At the r²SCAN+rVV10 level, Rb$_{2}$NaAcCl$_{6}$ (No. 14) shows a barycentre of the filled part of the Cl 3p band referenced to the valence band edge E$_{v}$ of -0.60 eV.
According to r²SCAN+rVV10, MgSnAsP (No. 9) has a barycentre of the filled part of the As 4p band referenced to the valence band edge E$_{v}$ of -1.98 eV, a P 3p PDOS per atom integrated over occupied states of 4.2 and a barycentre of the filled part of the P 3p band referenced to the valence band edge E$_{v}$ of -2.21 eV.
According to r²SCAN+rVV10, AgBiCl$_{4}$ (No. 15) has a barycentre of the filled part of the Cl 3p band referenced to the valence band edge E$_{v}$ of -2.54 eV.
At the r²SCAN+rVV10 level, CsCuZrSe$_{3}$ (No. 63) shows a barycentre of the filled part of the Se 4p band referenced to the valence band edge E$_{v}$ of -3.21 eV.
According to r²SCAN+rVV10, Cs2AuTaS4 (Fddd) has a barycentre of the filled part of the S 3p band referenced to the valence band edge E$_{v}$ of -2.34 eV.
According to DFT-r2SCAN, Bi4Cu4Se9 (Pnma) has a barycentre of the filled part of the Se 4p band referenced to the valence band edge E$_{v}$ of -3.33 eV.
According to r²SCAN+rVV10, Cs2NaInBi2 (Ibam) has a barycentre of the filled part of the Bi 6s band referenced to the valence band edge E$_{v}$ of -10.12 eV, a Bi 6p PDOS per atom integrated over occupied states of 4.1 and a barycentre of the filled part of the Bi 6p band referenced to the valence band edge E$_{v}$ of -1.28 eV.
According to r²SCAN+rVV10, Bi$_{8}$AuAsCl$_{9}$ (No. 14) has a barycentre of the filled part of the As 4s band referenced to the valence band edge E$_{v}$ of -10.09 eV, an As 4p PDOS per atom integrated over occupied states of 3.6, a barycentre of the filled part of the As 4p band referenced to the valence band edge E$_{v}$ of -2.08 eV, a Cl 3p PDOS per atom integrated over occupied states of 5.5 and a barycentre of the filled part of the Cl 3p band referenced to the valence band edge E$_{v}$ of -2.83 eV.